| Formula | Symmetry | Method | Calculated E_gap [eV] |
|---|---|---|---|
| Rb2SnI6 | Fm-3m | hybrid DFT (HSE06) | 0.85 |